At the PBEsol ΔSCF on r²SCAN+rVV10 geometries level, a surface O atom (bonded to Si, and to V of the adsorbate; 0.4 Å below the adsorbate-free surface's top heavy atom) beside the adsorbed product of the step O-VO(OiPr)2* + H → O-VO(OiPr)(OCMe2)* + H2 (earlier: VO(OiPr)3 binds at O-H and loses OiPr as iPrOH) on α-cristobalite SiO₂(101) with 4.9 Q³ silanols/nm² (adsorption density 0.61 nm⁻²) (remark: its lab check passed, but had no case like this; the product may have lower forms) shows a core-level O 1s binding energy (from the vacuum level of the adsorbate-free surface, calibrated to one measured line) of 536.11 eV and a core-level O 1s binding-energy shift (relative to the substrate's own line) of -1.83 eV. At the HSE06 ΔSCF on r²SCAN+rVV10 geometries level, a surface O atom (bonded to H and Hf, and to Zr of the adsorbate; 0.1 Å below the adsorbate-free surface's top heavy atom; one of 2 alike) beside the adsorbed product of the step O-H* + ZrCp(NMe2)3 → O-Zr(C5H5)(NMe2)2* + HNMe2 on hydroxylated m-HfO₂(1̄11) termination (per nm²: 2.3 terminal OH, 2.3 μ-OH, 2.3 H₂O) (adsorption density 0.76 nm⁻²) (remark: its lab check passed, but had no case like this; the product may have lower forms) shows a core-level O 1s binding energy (from the vacuum level of the adsorbate-free surface, calibrated to one measured line) of 535.77 eV and a core-level O 1s binding-energy shift (relative to the substrate's own line) of 1.05 eV.